Calculated properties

Formula, Space group, Case, Method, Remark, Result, observed
orthorhombic ordered Sn2.5Ge0.5C2, Imm2, -, GGA-PBEsol, -, mean density of states in a window of roughly ±0.2 eV centred on EF 0.089 states/eV per atom, -
hexagonal CaInGe, P-62m, -, LAK, doubtful, mean density of states in a window of roughly ±0.2 eV centred on EF 0.294 states/eV per atom, -
Pb2Ga2Te5, P-3m1, -3% biaxial strain in the (11-20) plane, rev-vdW-DF2, -, mean density of states in a window of roughly ±0.2 eV centred on EF 0.400 states/eV per atom; total energy per atom referenced to zero strain 6.385 meV atom⁻¹; average in-plane stress (σxx + σyy)/2 (tensile > 0) -1.336 GPa, -
orthorhombic SrAg2Hg, Cmcm, +3.6% uniaxial strain along [001], BLYP, -, mean density of states in a window of roughly ±0.2 eV centred on EF 0.394 states/eV per atom, -
rhombohedral PrTiO3, R-3c, "+2% biaxial strain in the (0001) plane, other dimensions held", GGA-PBE, -, mean density of states in a window of roughly ±0.2 eV centred on EF 1.248 states/eV per atom; near-EF spin polarization 72.71 %; maximum local spin moment 2.187 Bohr magnetons; total energy per atom referenced to zero strain 11.87 meV atom⁻¹; average in-plane stress (σxx + σyy)/2 (tensile > 0) 7.783 GPa, "unstrained PrTiO3 (phase not stated): ordered moment = 1.35 μB (for Pr, 7 K, neutron diffraction)"
tetragonal ordered W0.5Mo0.5S3, P4/mmm, -, revTPSS, -, mean density of states in a window of roughly ±0.2 eV centred on EF 0.638 states/eV per atom, -
NiPt3Si4, I4mm, -, GGA-PBE, -, mean density of states in a window of roughly ±0.2 eV centred on EF 0.179 states/eV per atom, -
orthorhombic FeCoB2, Pmn2_1, -1% biaxial strain in the (010) plane, GGA-PBE, -, mean density of states in a window of roughly ±0.2 eV centred on EF 0.580 states/eV per atom; near-EF spin polarization -65.10 %; maximum local spin moment 1.267 Bohr magnetons; total energy per atom referenced to zero strain 2.024 meV atom⁻¹; average in-plane stress (σxx + σyy)/2 (tensile > 0) -4.325 GPa, -